Simulation summary

MgAl2O4 spinel in Fd-3m, S on O's site, with the pure elements as reservoirs; HSE06 (remark: not checked against measurements); formation energy with Fermi level in mid gap 5.15 eV; most stable charge with Fermi level in mid gap 0.00 e; formation energy with Fermi level at valence band top (charge +4) -0.37 eV; formation energy with Fermi level at valence band top (charge +2) 2.04 eV; formation energy with Fermi level at valence band top (charge 0) 5.15 eV
wurtzite GaN, In dopant on a Ga site adjacent to the Ga vacancy, charge -2, spin 1/2, about Cs symmetry, nucleus: Ga with 4 N at 1.93 to 1.96 Å, 3.02 Å from the atom with the most spin; DD-PBE0 on HSE06 geometries; quadrupole coupling eQVzz/h of ⁶⁹Ga -5.04 MHz; net spin on the atom (in its Voronoi cell) -0.002 electrons
HfSiO4 in I41/amd, B on Si's site next to a vacancy of O, charge 0, spin 1/2, about Cs symmetry, nucleus: Hf with 8 O at 2.12 to 2.29 Å, 6.58 Å from the atom with the most spin; PBEsol on HSE06 geometries; net spin on the atom (in its Voronoi cell) 0.005 electrons
bcc Ta, Co–vacancy pair, lowest-energy structure on the migration pathway; r²SCAN (remark: the same calculation in PBEsol missed its lab check); relaxation volume -15.8 Å³